* Ta3Hf3Ti2Si8 (Pmm2, no. 25): PET-OMat-S (machine-learned potential) (remark: doubtful: the cell and its end members may not have kept one structure) mixing enthalpy with respect to Pmm2 Ta3Ti5Si8 and Pmm2 Ta3Hf5Si8 -1.744 meV per atom
* Ta3HfTi4Si8 (Pmm2, no. 25): PET-OMat-S (machine-learned potential) (remark: doubtful: the cell and its end members may not have kept one structure) mixing enthalpy with respect to Pmm2 Ta3Ti5Si8 and Pmm2 Ta3Hf5Si8 -3.140 meV per atom